{"compound": "cubic Pt3Al", "method": "N12-SX", "D(E) averaged from about 0.4 eV below to about 0.4 eV above EF [states/eV per atom]": 0.405}
{"compound": "La8PtAu2(110) surface", "space_group": "C2/m", "system": "thickness t = 5.0 Å", "method": "BLYP", "D(E) averaged from about 0.2 eV below to about 0.2 eV above EF [states/eV per atom]": 1.412}
{"compound": "SrCo2N2", "space_group": "I4/mcm", "method": "GGA-PBEsol", "calculated energy of the lowest unoccupied state relative to the highest occupied state [eV]": 0.000}
{"compound": "Zr6CO2", "system": "slab model of the (10-10) surface, ca. 15 Å thick, in the ordered crystal's own setting, outermost O sites occupied by Se", "method": "HSEsol", "work function Φ [eV]": 3.65}
{"compound": "CsNaMgO2(110) surface", "space_group": "C2/c", "system": "thickness t = 10.0 Å", "method": "r²SCAN", "surface energy per unit area [J/m2]": 0.46}
{"compound": "CsNaMg2Bi2", "space_group": "P4mm", "method": "HSE", "calculated bandgap energy [eV]": 0.70}
{"compound": "Sr2VInAl2S8", "space_group": "P-42m", "method": "vdW-DF", "cell volume per atom [Å3/atom]": 26.3}
{"compound": "ScNi2Cu4", "space_group": "I4/mmm", "system": "Lu-on-Sc substitution (Lu_Sc), 1/4 substitution", "method": "GGA-PBEsol", "D(E) averaged from about 0.4 eV below to about 0.4 eV above EF [states/eV per atom]": 0.669}
{"compound": "ZnBi2F12", "system": "neutral F vacancy (V_F) (site 1 of 6) in a sheet, simulation box of 30 atoms", "method": "LDA", "remark": "doubtful", "total spin magnetic moment of the cell [μB]": 0.495, "largest local spin magnetic moment μ_spin [μB]": 0.138}
{"compound": "Ga2Al2N3P(11-20) surface", "space_group": "R3m", "system": "thickness t = 6.5 Å", "method": "HSE", "calculated lowest direct band-gap energy E_dir [eV]": 1.957}
{"compound": "monoclinic AgCNS", "method": "GGA-PBEsol", "E_f [eV/atom]": 0.26, "measured": "formation enthalpy = 21 kcal/mol (thiocyanate, 298 K)"}
{"compound": "Na2BaSrB2O6", "space_group": "Cm", "method": "HSE", "calculated bandgap energy [eV]": 5.41}
{"compound": "Ca2MgAg3(10-10) surface", "space_group": "P-3m1", "system": "thickness t = 13.0 Å", "method": "r²SCAN", "remark": "doubtful", "D(E) averaged from about 0.2 eV below to about 0.2 eV above EF [states/eV per atom]": 0.564}
{"compound": "TaFe2Ni9", "space_group": "P4/mmm", "method": "GGA-PBEsol", "D(E) averaged from about 0.4 eV below to about 0.4 eV above EF [states/eV per atom]": 0.757, "spin polarization near the Fermi level [%]": -44.77, "largest local spin magnetic moment μ_spin [μB]": 3.021}
{"compound": "alpha-MgCl2", "system": "two-dimensional (2D) nanosheet, 2 ML", "method": "rSCAN", "calculated lowest direct band-gap energy E_dir [eV]": 6.836, "measured": "bulk MgCl2 (R-3m): band gap = 9.2 eV"}
{"compound": "Pt2Ge", "space_group": "P31m", "system": "Cu-on-Ge substitution (Cu_Ge) (site 1 of 2), 1/9 substitution", "method": "MS2", "remark": "doubtful: it includes the strain energy of another functional's geometry", "substitution energy [eV]": 1.63}